Relaxed structures from a DFT study of these cases:
- a regular As-As bond with added N near the interface of Al2O3 on As-terminated In0.5Ga0.5As(001)
- a regular As-As bond near the interface of Al2O3 on As-terminated In0.5Ga0.5As(001)

They can include metastable forms and reference structures, such as a clean host or a free molecule. Learned potentials proposed many of the starting structures, and made any amorphous part.

A periodic cell (Al58As56Ga24H4In24NO81, charge +1), relaxed in r2SCAN:
248
Lattice="11.849 0 0 0 11.7451 0 -0.5169 -0.4714 31.2563" pbc="T T T"
As 0.953 0.732 0.239
As 7.964 2.082 0.237
As 4.156 4.708 0.202
As 8.144 7.739 0.268
As 10.677 4.834 0.4
H 5.262 5.735 0.389
As 0.699 6.5 0.489
As 3.509 9.36 0.644
As 9.634 9.698 0.639
In -0.014 2.759 1.563
In 5.833 8.723 1.552
Ga 2.687 11.471 1.606
Ga 8.554 0.004 1.739
In 5.753 2.942 1.675
Ga 2.654 5.714 1.903
Ga 9.041 5.933 1.861
In 11.731 8.607 1.877
As 4.15 1.299 3.012
As 10.12 1.381 3.107
As 7.427 4.406 3.111
As 4.23 7.188 3.179
As 7.298 10.163 3.215
As 1.457 4.107 3.3
As 1.437 10.126 3.302
As 10.182 7.277 3.51
Ga 8.733 2.822 4.571
In 5.7 11.656 4.635
Ga 2.894 2.712 4.667
In 5.766 5.714 4.682
Ga 2.853 8.632 4.666
In 11.63 11.614 4.656
In 11.763 5.637 4.772
Ga 8.702 8.739 4.762
As 1.474 1.274 6.125
As 7.375 1.345 6.077
As 4.175 10.139 6.144
As 4.221 4.195 6.15
As 10.078 4.21 6.161
As 1.508 7.171 6.162
As 7.36 7.195 6.165
As 10.095 10.163 6.195
Ga 8.727 -0.108 7.582
In -0.114 2.76 7.588
In 5.824 2.771 7.622
Ga 2.848 5.682 7.583
Ga 8.749 5.727 7.614
In -0.126 8.643 7.602
In 5.776 8.671 7.611
Ga 2.81 11.569 7.623
As 4.203 7.141 9.048
As 4.194 1.316 9.078
As 10.126 1.299 9.053
As 1.471 4.252 9.064
As 7.394 4.26 9.103
As 10.142 7.172 9.106
As 1.46 10.095 9.109
As 7.4 10.137 9.052
In -0.147 -0.159 10.548
In 5.818 -0.147 10.512
Ga 2.829 2.798 10.526
Ga 8.796 2.778 10.499
Ga 2.851 8.58 10.506
Ga 8.761 8.675 10.522
In -0.11 5.684 10.585
In 5.756 5.699 10.565
As 4.212 10.087 11.907
As 7.447 1.316 11.967
As 1.438 1.374 11.981
As 10.135 4.177 12.034
As 7.354 7.205 11.982
As 10.125 10.113 12.035
As 4.213 4.198 12.087
As 1.571 7.094 12.064
Ga 2.834 -0.174 13.277
Ga 8.678 5.66 13.357
In -0.072 8.6 13.403
Ga 8.806 -0.074 13.483
In 5.841 2.681 13.489
In 5.816 8.733 13.453
In -0.093 2.788 13.593
Ga 2.862 5.597 13.631
As 10.135 7.009 14.748
As 4.204 1.138 14.812
As 1.401 10.27 14.758
As 7.435 10.235 14.941
As 7.415 4.197 14.959
As 4.178 7.354 15.045
As 10.192 1.305 15.105
As 1.468 4.194 15.22
Ga 9.167 8.841 15.971
Ga 2.738 8.981 16.32
Ga 2.714 2.317 16.378
Ga 8.782 2.82 16.474
In 11.53 5.695 16.548
In 5.619 11.453 16.522
In -0.12 11.483 16.573
As 6.125 7.437 16.668
In 5.757 4.931 16.866
As 0.713 7.939 17.492
H 8.483 0.252 17.778
As 2.043 0.481 17.833
As 7.379 1.287 17.802
As 10.609 9.428 17.85
As 4.438 3.038 17.963
N 5.372 8.193 18.143
As 4.285 9.759 18.085
As 9.886 4.476 18.222
H 1.046 7.753 18.957
Al 2.914 3.961 19.478
O 1.318 4.688 19.723
Al 6.223 8.024 19.723
O 9.59 -0.294 19.772
O 6.812 6.277 19.839
Al -0.254 3.744 19.85
O -0.046 1.958 19.973
Al 8.609 5.906 19.957
Al 1.539 1.08 20.124
O 6.847 9.621 20.129
O 4.522 0.427 20.331
Al 7.463 1.721 20.25
O 9.269 7.466 20.251
Al 10.374 1.016 20.524
O 9.128 2.316 20.532
O 3.758 5.209 20.495
Al 8.312 10.591 20.53
Al 4.483 2.064 20.675
O 2.66 2.524 20.685
O 6.123 2.831 20.685
Al 5.596 10.899 20.7
Al 5.372 5.872 20.918
O 7.14 0.133 21.002
Al 2.034 5.872 21.024
O 5.151 7.618 21.119
O 1.167 -0.101 21.324
O 2.51 7.534 21.396
O 8.622 4.99 21.524
O 11.072 3.913 21.561
O 0.303 6.406 21.649
Al 9.94 8.212 21.648
O -0.265 8.948 21.888
O 9.123 9.816 21.889
Al 9.288 3.379 21.984
Al 3.893 8.466 22.097
O 4.685 10.116 22.056
O 10.498 0.71 22.294
O 4.39 2.724 22.44
Al 6.146 3.376 22.44
O 6.179 5.192 22.361
Al 1.035 7.847 22.434
Al 0.7 10.419 22.411
O 1.943 4.773 22.465
O 7.764 2.58 22.627
Al 0.139 4.976 22.638
Al 2.674 3.204 22.719
Al 7.888 5.935 22.895
O 9.258 7.168 22.975
O 2.037 9.389 23
Al 9.741 10.811 23.224
O 1.187 2.456 23.307
Al 11.368 1.843 23.353
O 10.07 3.026 23.648
Al 4.783 11.032 23.615
O 5.876 0.794 23.739
O 4.033 7.74 23.755
O 11.432 10.723 23.843
O 8.474 0.023 23.995
Al 7.478 1.484 23.988
O 3.519 0.557 24.131
O 1.173 7.37 24.148
O 7.057 7.08 24.215
O 6.072 3.213 24.284
O 8.282 4.875 24.349
O 11.421 5.182 24.326
Al 4.623 1.99 24.43
O 6.126 10.054 24.386
O 9.055 9.444 24.538
O 3.195 3.321 24.595
Al 8.793 7.721 24.614
Al 2.569 8.587 24.626
Al 5.361 7.213 24.781
Al 9.923 4.315 24.889
O 3.756 10.002 24.875
O -0.063 1.415 25.031
Al 7.718 10.464 24.971
Al 6.654 4.662 25.102
Al 1.501 2.413 25.21
O 5.089 5.51 25.271
Al 0.783 6.097 25.346
Al -0.139 -0.279 25.421
Al 3.013 -0.264 25.692
O 7.887 1.683 25.782
Al 3.575 4.637 25.798
O 2.453 5.926 25.938
O 1.355 10.75 25.949
O 9.561 6.972 25.953
Al 5.319 9.877 26.009
O 0.967 3.713 26.237
O 2.438 1.331 26.29
O 4.93 2.007 26.253
O 5.324 8.114 26.315
O 9.84 3.47 26.433
O 2.24 8.456 26.373
O 10.295 0.036 26.486
Al 9.519 1.675 26.586
O 7.113 10.271 26.608
O 6.82 4.111 26.741
Al 6.551 2.346 26.753
O 0.279 6.718 26.935
O 4.42 11.151 26.888
Al 10.561 7.565 27.253
O 11.14 9.259 27.277
O 3.495 3.874 27.443
Al 1.132 9.57 27.377
Al 3.494 2.056 27.538
Al 2.134 6.987 27.503
Al 1.1 3.672 27.977
Al 5.203 7.631 28.046
Al 10.614 10.831 28.001
Al 9.686 3.717 28.289
Al 6.754 4.861 28.338
O 3.833 6.539 28.253
Al 7.688 10.024 28.273
O 9.374 1.94 28.357
O 6.893 2.027 28.417
O 6.589 6.596 28.426
O 8.413 8.47 28.367
O 0.455 11.146 28.382
O 1.846 2.148 28.624
O 11.345 4.118 28.672
O 1.682 5.307 28.701
O 1.756 8.45 28.699
O 9.044 11.121 28.738
Al 4.747 11.235 28.654
O 8.459 4.917 28.761
O 10.328 6.767 28.846
O 4.701 9.172 28.777
O 4.447 1.355 28.904
Al 3.62 4.9 28.972
O 6.542 11.181 29.023
Al 8.436 6.866 29.102
Al 7.996 0.816 29.202
O 5.422 4.107 29.201
O 2.968 11.045 29.182
Al -0.092 5.747 29.337
Al 1.551 0.473 29.354
Al 3.062 9.283 29.592
Al 5.67 2.368 29.696
H 9.542 9.421 30.465

A periodic cell (Al58As56Ga24H4In24NO81, charge +2, net moment 1 μB), relaxed in r2SCAN:
248
Lattice="11.849 0 0 0 11.7451 0 -0.5169 -0.4714 31.2563" pbc="T T T"
As 0.921 0.741 0.246
As 7.919 2.058 0.222
As 4.123 4.707 0.203
As 8.148 7.723 0.276
As 10.662 4.871 0.408
H 5.213 5.757 0.366
As 0.678 6.538 0.464
As 9.599 9.713 0.635
As 3.992 9.939 0.637
In 11.808 2.793 1.569
In 5.752 2.995 1.679
In 5.975 8.645 1.701
Ga 2.63 11.679 1.745
Ga 8.535 0.028 1.751
Ga 2.596 5.705 1.876
Ga 9.046 5.961 1.899
In 11.687 8.632 1.876
As 4.161 1.407 3.093
As 10.095 1.423 3.112
As 7.415 4.455 3.121
As 4.135 7.249 3.132
As 1.421 4.144 3.321
As 1.429 10.145 3.28
As 7.324 10.224 3.292
As 10.175 7.325 3.544
Ga 8.718 2.87 4.604
In 5.688 -0.036 4.695
Ga 2.878 2.806 4.73
In 5.752 5.801 4.669
Ga 2.832 8.703 4.708
In 11.626 11.668 4.662
In 11.749 5.684 4.813
Ga 8.719 8.799 4.827
As 1.456 1.335 6.142
As 7.358 1.414 6.115
As 4.214 4.297 6.174
As 10.053 4.262 6.188
As 1.494 7.23 6.189
As 7.331 7.268 6.183
As 4.149 10.2 6.177
As 10.1 10.241 6.237
Ga 8.713 -0.032 7.639
In 11.71 2.809 7.626
Ga 2.842 5.765 7.635
Ga 8.706 5.773 7.646
In 11.698 8.692 7.643
Ga 2.782 -0.105 7.667
In 5.806 2.849 7.669
In 5.769 8.757 7.657
As 4.185 1.375 9.12
As 10.089 1.389 9.115
As 1.443 4.319 9.08
As 4.214 7.219 9.081
As 10.084 7.231 9.123
As 1.414 10.17 9.125
As 7.37 10.235 9.114
As 7.375 4.318 9.165
Ga 2.821 2.881 10.549
Ga 2.816 8.657 10.495
In 5.807 -0.052 10.631
In 11.647 -0.104 10.591
Ga 8.766 2.847 10.617
In 11.654 5.711 10.596
In 5.776 5.801 10.633
Ga 8.711 8.734 10.575
As 4.162 10.126 11.933
As 1.395 1.45 11.969
As 1.497 7.158 11.97
As 7.43 1.406 12.138
As 4.192 4.303 12.092
As 7.38 7.277 12.093
As 10.054 10.182 12.089
As 10.081 4.277 12.159
Ga 2.814 -0.063 13.255
In -0.076 8.671 13.348
In 5.717 8.73 13.511
In -0.159 2.782 13.626
In 5.907 2.973 13.599
Ga 2.786 5.731 13.558
Ga 8.701 5.801 13.597
Ga 8.766 -0.082 13.656
As 4.239 1.298 14.699
As 1.414 10.295 14.689
As 10.336 7.148 14.89
As 4.117 7.226 15.018
As 7.234 10.22 15.046
As 1.474 4.194 15.136
As 10.165 1.332 15.25
As 7.316 4.532 15.226
Ga 2.845 8.995 16.148
Ga 2.959 2.56 16.299
In 5.555 -0.112 16.438
As 7.399 7.997 16.444
Ga 8.712 2.968 16.538
In -0.126 5.697 16.577
In -0.021 11.419 16.566
Ga 9.669 8.566 16.786
In 5.452 5.876 16.876
As 1.135 7.826 17.54
H 8.385 0.328 17.75
As 2.15 0.608 17.791
As 7.305 1.391 17.795
As 4.585 3.542 17.806
N 6.321 7.679 17.862
As 3.761 10.438 17.928
As 9.993 4.517 18.24
As 11.282 9.414 18.326
H 1.805 7.563 18.875
Al 2.973 3.935 19.452
O 1.362 4.624 19.741
Al 6.737 7.825 19.659
O 9.601 11.41 19.67
O 6.807 5.863 19.77
O -0.01 1.89 19.886
Al -0.198 3.692 19.85
Al 8.566 5.718 19.937
O 6.833 9.615 19.975
Al 1.577 1.014 20.123
Al 7.425 1.723 20.232
O 8.716 7.491 20.281
O 4.487 0.347 20.38
Al 10.375 0.978 20.444
Al 8.277 10.603 20.41
O 9.12 2.275 20.491
O 2.705 2.459 20.604
O 3.767 5.142 20.567
Al 5.604 10.817 20.645
O 6.046 2.776 20.71
Al 4.452 1.963 20.795
O 7.118 0.112 20.939
Al 5.422 5.744 20.851
Al 2.07 5.821 21.035
O 5.353 7.516 20.966
O 1.131 -0.17 21.287
O 2.565 7.496 21.409
O 11.116 3.803 21.569
O 8.695 4.928 21.552
O 0.323 6.358 21.585
Al 9.774 8.21 21.586
O 11.473 8.862 21.85
O 9.041 9.828 21.81
Al 9.302 3.29 21.974
Al 4.088 8.288 21.983
O 4.713 9.998 22.004
O 10.482 0.683 22.223
O 6.194 5.128 22.375
Al 1.012 7.816 22.4
Al 0.601 10.362 22.371
O 4.352 2.666 22.502
Al 6.133 3.328 22.453
O 1.927 4.741 22.497
O 7.747 2.521 22.59
Al 0.126 4.955 22.611
Al 2.666 3.204 22.81
Al 7.879 5.869 22.883
O 9.223 7.134 22.924
O 1.872 9.357 23.046
Al 9.676 10.788 23.166
Al 11.364 1.789 23.314
O 1.198 2.378 23.311
O 10.047 2.946 23.64
Al 4.75 10.946 23.568
O 5.849 0.727 23.704
O 4.068 7.682 23.692
O 11.35 10.7 23.802
O 8.437 -0.01 23.97
Al 7.44 1.447 23.973
O 3.499 0.48 24.112
O 1.187 7.245 24.097
O 7.052 7.023 24.206
O 6.083 3.13 24.293
O 8.275 4.819 24.345
O 11.392 5.121 24.298
Al 4.602 1.907 24.423
O 6.093 9.992 24.36
O 9.009 9.406 24.472
O 3.18 3.271 24.626
Al 8.772 7.684 24.576
Al 2.535 8.52 24.565
Al 5.359 7.153 24.762
O 3.721 9.925 24.841
Al 9.909 4.241 24.865
Al 7.682 10.423 24.941
O -0.103 1.36 25.011
Al 6.651 4.604 25.096
Al 1.459 2.345 25.215
O 5.084 5.449 25.258
Al 0.778 6.007 25.32
Al -0.189 -0.339 25.384
Al 2.972 -0.34 25.661
O 7.862 1.622 25.773
Al 3.578 4.585 25.808
O 2.446 5.864 25.936
O 9.538 6.946 25.92
O 1.303 10.701 25.938
Al 5.284 9.814 25.977
O 4.905 1.932 26.244
O 0.93 3.664 26.226
O 2.41 1.263 26.273
O 5.297 8.053 26.3
O 2.197 8.399 26.341
O 9.818 3.411 26.418
O 10.263 -0.028 26.471
Al 9.495 1.614 26.566
O 7.081 10.224 26.58
Al 6.526 2.286 26.736
O 6.793 4.051 26.738
O 0.262 6.646 26.907
O 4.374 11.07 26.87
Al 10.554 7.499 27.214
O 11.113 9.196 27.265
O 3.477 3.812 27.442
Al 1.098 9.513 27.351
Al 3.463 1.994 27.518
Al 2.111 6.925 27.472
Al 1.061 3.618 27.968
Al 5.181 7.565 28.028
Al 10.577 10.768 27.982
O 3.803 6.48 28.245
Al 7.646 9.981 28.249
O 9.343 1.885 28.34
Al 9.653 3.662 28.262
Al 6.724 4.79 28.34
O 6.861 1.974 28.403
O 6.56 6.527 28.424
O 8.347 8.425 28.372
O 0.411 11.082 28.393
O 1.808 2.091 28.603
Al 4.714 11.187 28.631
O 11.307 4.062 28.669
O 1.649 5.246 28.693
O 1.733 8.388 28.698
O 9.008 11.07 28.722
O 8.431 4.858 28.757
O 10.291 6.716 28.81
O 4.664 9.095 28.776
O 4.407 1.294 28.892
Al 3.586 4.842 28.965
O 6.501 11.133 29.004
Al 8.401 6.813 29.068
Al 7.971 0.77 29.183
O 5.387 4.045 29.205
O 2.924 10.987 29.158
Al 1.509 0.425 29.336
Al -0.132 5.696 29.319
Al 3.031 9.23 29.552
Al 5.638 2.303 29.679
H 9.493 9.427 30.457

A periodic cell (Al58As56Ga24H4In24NO81, charge +2, net moment 1 μB), relaxed in r2SCAN:
248
Lattice="11.849 0 0 0 11.7451 0 -0.5169 -0.4714 31.2563" pbc="T T T"
As 0.904 0.728 0.227
As 4.118 4.686 0.2
As 7.948 2.067 0.251
As 8.135 7.708 0.259
As 10.622 4.823 0.391
H 5.209 5.725 0.413
As 0.639 6.493 0.466
As 9.58 9.694 0.633
As 3.975 9.922 0.658
In 11.774 2.76 1.562
Ga 8.519 0.004 1.745
In 5.723 2.951 1.673
In 5.956 8.611 1.691
Ga 2.588 11.652 1.743
Ga 2.563 5.668 1.859
Ga 9.01 5.925 1.875
In 11.651 8.59 1.871
As 4.121 1.373 3.081
As 10.067 1.393 3.105
As 7.373 4.427 3.101
As 4.093 7.218 3.104
As 1.386 4.111 3.303
As 1.384 10.111 3.263
As 7.297 10.198 3.271
As 10.123 7.287 3.527
Ga 8.671 2.838 4.576
In 5.694 5.76 4.639
In 11.581 11.626 4.646
Ga 2.83 2.768 4.712
Ga 2.782 8.661 4.679
In 5.643 11.661 4.669
In 11.697 5.643 4.784
Ga 8.668 8.763 4.808
As 1.407 1.295 6.115
As 7.309 1.376 6.074
As 4.159 4.262 6.147
As 7.253 7.242 6.147
As 4.1 10.151 6.14
As 9.997 4.229 6.154
As 1.435 7.193 6.154
As 10.052 10.2 6.213
Ga 8.653 -0.076 7.596
In 5.744 2.795 7.624
In 11.646 2.765 7.586
Ga 2.767 5.718 7.599
Ga 8.632 5.747 7.583
In 5.676 8.694 7.647
In 11.65 8.655 7.62
Ga 2.736 11.589 7.62
As 1.376 4.27 9.041
As 4.119 1.324 9.07
As 10.036 1.333 9.067
As 7.302 4.292 9.089
As 4.097 7.166 9.075
As 9.996 7.202 9.056
As 1.392 10.121 9.088
As 7.284 10.2 9.053
In 11.636 -0.145 10.525
Ga 2.747 2.813 10.5
Ga 8.693 2.82 10.509
In 11.569 5.687 10.509
Ga 2.72 8.601 10.532
Ga 8.62 8.707 10.502
In 5.725 -0.107 10.586
In 5.66 5.71 10.574
As 4.131 10.058 11.941
As 1.359 1.391 11.955
As 7.335 1.427 12.021
As 10.03 4.208 12.042
As 1.303 7.136 11.983
As 7.253 7.22 11.977
As 10.008 10.158 11.96
As 4.087 4.213 12.064
Ga 2.734 -0.174 13.25
Ga 8.765 -0.007 13.426
Ga 8.574 5.689 13.383
In 11.495 8.576 13.411
Ga 2.63 5.651 13.464
In 5.682 8.645 13.532
In -0.191 2.785 13.569
In 5.754 2.832 13.591
As 1.222 10.246 14.627
As 4.179 1.095 14.784
As 7.453 10.206 14.772
As 9.878 7.082 14.874
As 3.894 7.19 14.891
As 10.092 1.369 15.135
As 1.391 4.167 15.147
As 7.231 4.477 15.09
Ga 2.508 8.839 16.109
In 5.85 -0.241 16.329
Ga 8.7 8.754 16.308
Ga 2.91 2.439 16.358
In 11.449 5.671 16.434
Ga 8.656 2.976 16.471
In -0.185 11.404 16.518
In 5.397 5.889 16.579
As 0.552 7.903 17.413
As 6.399 8.272 17.593
As 4.577 3.58 17.707
As 2.14 0.38 17.786
H 8.496 0.4 17.771
As 7.349 1.395 17.796
N 5.401 9.946 17.754
As 10.532 9.432 17.91
As 3.536 9.851 18.102
As 9.972 4.472 18.266
H 1.03 7.702 18.837
Al 3.031 3.962 19.412
O 9.659 -0.24 19.74
O 1.423 4.662 19.744
O 6.877 5.964 19.767
O 0.063 1.933 19.889
Al -0.136 3.731 19.854
Al 6.914 7.893 19.946
Al 8.634 5.734 19.958
Al 1.631 1.009 20.082
Al 7.494 1.771 20.231
O 4.601 0.343 20.286
O 6.974 9.642 20.281
O 8.783 7.504 20.396
Al 10.453 1.057 20.493
O 9.178 2.338 20.52
O 2.791 2.443 20.468
O 3.835 5.17 20.536
Al 8.391 10.684 20.535
O 6.093 2.8 20.703
Al 5.718 10.866 20.717
Al 4.504 1.951 20.758
Al 5.481 5.778 20.849
O 7.205 0.197 21.004
Al 2.144 5.841 21.032
O 5.45 7.54 21.098
O 1.197 -0.119 21.313
O 2.646 7.512 21.42
O 11.184 3.834 21.587
O 8.755 4.97 21.583
O 0.397 6.385 21.603
Al 9.882 8.242 21.656
O -0.267 8.89 21.848
O 9.185 9.872 21.885
Al 9.356 3.335 22.009
Al 4.137 8.34 22.031
O 4.753 10.058 22.041
O 10.553 0.752 22.273
Al 6.171 3.348 22.45
O 6.253 5.147 22.369
Al 1.103 7.841 22.407
Al 0.691 10.394 22.385
O 4.38 2.669 22.477
O 2.008 4.776 22.504
O 7.798 2.57 22.622
Al 0.199 4.984 22.628
Al 2.746 3.262 22.888
Al 7.937 5.909 22.911
O 9.315 7.161 22.982
O 1.972 9.386 23.049
Al 9.77 10.841 23.232
Al 11.432 1.86 23.346
O 1.268 2.441 23.354
Al 4.803 10.979 23.607
O 5.906 0.757 23.725
O 10.107 3.008 23.673
O 4.118 7.722 23.734
O 11.444 10.726 23.828
O 8.499 0.025 24
Al 7.498 1.479 23.986
O 3.556 0.516 24.149
O 1.248 7.295 24.116
O 7.113 7.08 24.207
O 6.106 3.165 24.294
O -0.385 5.16 24.319
O 8.317 4.858 24.376
O 6.154 10.025 24.388
Al 4.666 1.931 24.457
O 9.082 9.444 24.535
Al 8.833 7.72 24.613
Al 2.6 8.558 24.593
O 3.263 3.311 24.664
Al 5.425 7.196 24.784
Al 9.964 4.303 24.9
O 3.783 9.963 24.877
O -0.04 1.398 25.034
Al 7.742 10.458 24.971
Al 6.696 4.617 25.113
Al 1.515 2.376 25.255
O 5.148 5.493 25.283
Al 0.834 6.062 25.338
Al -0.117 -0.299 25.411
Al 3.035 -0.307 25.697
O 7.916 1.662 25.789
Al 3.645 4.63 25.843
O 9.592 6.953 25.945
O 2.497 5.894 25.957
Al 5.346 9.852 26.009
O 1.369 10.73 25.96
O 2.468 1.295 26.306
O 4.966 1.949 26.274
O 0.99 3.688 26.262
O 5.36 8.092 26.325
O 9.873 3.451 26.444
O 2.254 8.427 26.365
O 10.324 0.012 26.486
Al 9.551 1.655 26.584
O 7.134 10.271 26.608
Al 6.583 2.303 26.769
O 6.831 4.067 26.756
O 0.312 6.682 26.931
O 4.431 11.102 26.905
Al 10.599 7.535 27.234
O 11.163 9.229 27.277
Al 1.149 9.54 27.369
O 3.543 3.844 27.467
Al 2.164 6.953 27.497
Al 3.522 2.026 27.55
Al 1.114 3.646 28
Al 5.233 7.598 28.048
Al 10.632 10.803 27.997
Al 9.707 3.692 28.294
O 3.858 6.51 28.265
Al 7.701 10.011 28.272
O 9.397 1.915 28.36
O 6.916 2.001 28.436
Al 6.772 4.817 28.352
O 6.609 6.554 28.42
O 8.399 8.451 28.373
O 0.47 11.111 28.396
O 1.866 2.123 28.635
O 11.362 4.096 28.691
O 1.703 5.285 28.705
O 1.777 8.414 28.716
O 9.064 11.098 28.741
Al 4.767 11.215 28.665
O 8.479 4.892 28.758
O 10.337 6.749 28.824
O 4.712 9.124 28.802
O 4.464 1.323 28.921
Al 3.644 4.872 28.99
O 6.555 11.155 29.035
Al 8.444 6.837 29.068
Al 8.027 0.797 29.213
O 5.444 4.08 29.237
O 2.976 11.017 29.187
Al -0.076 5.738 29.311
Al 1.556 0.451 29.356
Al 3.075 9.257 29.57
Al 5.689 2.336 29.71
H 9.48 9.414 30.457

A periodic cell (Al58As56Ga24H4In24NO81, charge +2, net moment 1 μB), relaxed in r2SCAN:
248
Lattice="11.849 0 0 0 11.7451 0 -0.5169 -0.4714 31.2563" pbc="T T T"
As 7.949 2.067 0.235
As 4.126 4.676 0.186
As 0.94 0.727 0.251
As 8.161 7.702 0.276
As 10.65 4.812 0.387
H 5.214 5.721 0.385
As 0.662 6.485 0.44
As 9.614 9.688 0.634
As 4.025 9.935 0.642
In 11.807 2.76 1.573
Ga 8.548 0 1.737
In 5.758 2.955 1.663
In 5.985 8.6 1.704
Ga 2.645 11.654 1.745
Ga 2.59 5.659 1.854
Ga 9.054 5.912 1.884
In 11.699 8.58 1.86
As 4.182 1.364 3.091
As 10.108 1.374 3.111
As 7.425 4.406 3.111
As 4.145 7.188 3.118
As 1.433 4.1 3.316
As 1.449 10.088 3.261
As 7.349 10.179 3.282
As 10.186 7.271 3.529
Ga 8.727 2.816 4.592
In 11.644 11.606 4.64
Ga 2.891 2.753 4.717
In 5.757 5.737 4.652
Ga 2.85 8.64 4.691
In 5.706 11.649 4.683
In 11.758 5.636 4.802
Ga 8.739 8.743 4.814
As 1.48 1.263 6.122
As 7.383 1.344 6.103
As 4.235 4.227 6.166
As 10.071 4.2 6.173
As 1.516 7.164 6.178
As 7.346 7.202 6.157
As 4.179 10.124 6.162
As 10.139 10.166 6.223
Ga 8.744 -0.113 7.609
In -0.117 2.738 7.597
Ga 2.857 5.684 7.619
Ga 8.722 5.713 7.615
In -0.105 8.632 7.646
In 5.785 8.665 7.648
Ga 2.809 11.559 7.641
In 5.818 2.761 7.653
As 4.207 1.271 9.104
As 10.135 1.288 9.079
As 1.478 4.221 9.064
As 7.391 4.248 9.121
As 4.216 7.134 9.076
As 10.111 7.161 9.091
As 1.485 10.088 9.135
As 7.413 10.136 9.078
Ga 2.833 2.756 10.54
Ga 8.792 2.761 10.524
In -0.154 5.648 10.542
Ga 2.871 8.573 10.546
In 5.762 5.683 10.6
Ga 8.764 8.664 10.559
In 5.813 11.544 10.587
In -0.135 11.568 10.574
As 1.462 1.32 12.014
As 7.452 1.299 12.005
As 10.151 4.143 12.041
As 1.491 7.087 11.983
As 7.376 7.18 12.011
As 4.27 9.985 12.018
As 4.189 4.175 12.077
As 10.144 10.102 12.068
Ga 2.872 11.519 13.319
Ga 8.729 5.652 13.37
In -0.034 8.604 13.441
Ga 8.829 -0.09 13.522
In 5.848 2.701 13.505
Ga 2.746 5.596 13.52
In -0.107 2.724 13.607
In 5.847 8.572 13.629
As 4.228 1.137 14.82
As 10.172 7.032 14.771
As 1.52 10.174 14.837
As 7.411 4.263 14.962
As 4.088 7.068 15.006
As 7.497 10.171 14.996
As 10.188 1.28 15.17
As 1.456 4.158 15.165
Ga 9.175 8.751 16.17
Ga 2.802 2.385 16.401
In 5.467 5.329 16.431
Ga 2.898 8.799 16.36
Ga 8.754 2.871 16.495
In -0.256 5.695 16.514
In 5.679 11.451 16.477
In -0.015 11.461 16.604
As 7.06 7.451 16.974
As 0.826 7.89 17.541
H 8.451 0.319 17.815
As 2.153 0.497 17.829
As 7.338 1.348 17.802
As 4.518 3.35 17.83
As 10.754 9.413 17.952
As 4.618 9.59 18.085
As 9.934 4.522 18.233
N 5.981 8.257 18.176
H 1.153 7.632 18.997
Al 2.938 3.988 19.44
O 1.338 4.697 19.73
O 9.592 -0.257 19.752
O 6.768 6.027 19.76
O -0.033 1.975 19.944
Al -0.225 3.762 19.857
Al 8.53 5.802 19.922
Al 6.727 7.945 19.891
Al 1.545 1.075 20.093
Al 7.43 1.794 20.235
O 6.888 9.684 20.227
O 4.481 0.412 20.317
O 8.687 7.563 20.349
Al 10.376 1.055 20.501
O 9.116 2.352 20.512
O 3.753 5.218 20.515
Al 8.288 10.716 20.548
O 2.69 2.537 20.639
Al 4.458 2.028 20.742
O 6.056 2.859 20.689
Al 5.574 10.882 20.662
Al 5.395 5.818 20.863
O 7.092 0.222 20.986
Al 2.059 5.885 21.03
O 5.353 7.577 21.116
O 1.113 -0.099 21.289
O 2.559 7.554 21.419
O 8.658 5.003 21.537
O 11.089 3.904 21.575
O 0.322 6.42 21.605
Al 9.785 8.278 21.629
O -0.357 8.923 21.848
O 9.081 9.897 21.894
Al 9.289 3.377 21.986
Al 4.044 8.381 22.038
O 4.665 10.09 22.033
O 10.472 0.749 22.278
Al 6.127 3.382 22.447
O 6.181 5.183 22.37
Al 1.013 7.873 22.419
Al 0.615 10.425 22.375
O 4.367 2.702 22.48
O 1.938 4.791 22.48
O 7.744 2.589 22.608
Al 0.136 5.012 22.626
Al 2.663 3.228 22.737
Al 7.869 5.94 22.887
O 9.237 7.189 22.956
O 1.889 9.412 23.052
Al 9.705 10.857 23.233
Al 11.36 1.866 23.339
O 1.189 2.449 23.305
Al 4.747 11.013 23.592
O 5.851 0.78 23.735
O 10.045 3.026 23.651
O 4.04 7.747 23.733
O 11.384 10.752 23.831
O 8.435 0.044 24.001
Al 7.441 1.505 23.982
O 3.493 0.545 24.124
O 1.174 7.315 24.126
O 7.049 7.091 24.211
O 6.073 3.191 24.293
O 8.269 4.885 24.347
O 11.402 5.182 24.314
Al 4.6 1.972 24.422
O 6.089 10.039 24.373
O 9.021 9.46 24.532
O 3.182 3.324 24.605
Al 8.775 7.736 24.602
Al 2.53 8.584 24.592
Al 5.354 7.213 24.771
Al 9.906 4.319 24.879
O 3.719 9.991 24.866
O -0.088 1.435 25.027
Al 7.676 10.472 24.958
Al 6.646 4.657 25.095
Al 1.484 2.42 25.201
O 5.084 5.507 25.261
Al 0.783 6.058 25.344
Al -0.161 -0.263 25.404
Al 2.979 -0.272 25.677
O 7.87 1.689 25.782
Al 3.576 4.636 25.795
O 2.459 5.928 25.946
O 9.546 6.981 25.937
Al 5.28 9.871 25.993
O 1.318 10.761 25.964
O 4.911 1.989 26.25
O 0.956 3.736 26.223
O 2.414 1.332 26.28
O 5.3 8.109 26.311
O 9.826 3.475 26.426
O 2.198 8.455 26.365
O 10.281 0.038 26.481
Al 9.505 1.678 26.569
O 7.073 10.281 26.597
Al 6.532 2.343 26.743
O 6.796 4.107 26.738
O 0.269 6.688 26.946
O 4.379 11.136 26.886
Al 10.556 7.556 27.226
O 11.121 9.249 27.279
O 3.487 3.865 27.437
Al 1.105 9.569 27.373
Al 3.478 2.049 27.52
Al 2.133 6.98 27.486
Al 1.083 3.667 27.965
Al 5.198 7.619 28.034
Al 10.586 10.826 27.987
O 9.355 1.94 28.346
Al 9.67 3.716 28.274
Al 6.738 4.843 28.337
O 3.821 6.537 28.262
Al 7.65 10.034 28.259
O 6.87 2.033 28.414
O 6.574 6.579 28.421
O 8.352 8.477 28.382
O 0.421 11.133 28.405
O 1.819 2.141 28.614
Al 4.726 11.245 28.642
O 11.329 4.122 28.656
O 1.678 5.296 28.692
O 1.744 8.437 28.718
O 9.017 11.12 28.727
O 8.443 4.911 28.757
O 10.296 6.773 28.821
O 4.682 9.151 28.78
O 4.418 1.351 28.901
Al 3.605 4.889 28.96
O 6.512 11.19 29.017
Al 8.408 6.859 29.067
Al 7.983 0.823 29.184
O 5.402 4.103 29.208
O 2.94 11.035 29.177
Al 1.524 0.473 29.346
Al -0.1 5.764 29.268
Al 3.052 9.277 29.559
Al 5.645 2.361 29.688
H 9.501 9.402 30.453
